w-AlN, rhenium atom occupying an aluminum lattice site, charge +4, atom: Re with 4 N at 1.83 Å, part of the defect by r2SCAN → Re Bader charge q (ground state) 2.24 e
Pd$_{2}$Si [P$\bar{6}$2m], diffusion of interstitial rhenium by r2SCAN → net Bader charge of the Re atom in the transition state 0.13 e, m_Re at the TS 1.35 μ_B, defect relaxation volume in the saddle-point configuration 24.3 Å3, closest Re-Si contact in the saddle-point configuration 2.34 angstrom, closest Re-Pd contact in the saddle-point configuration 2.54 angstrom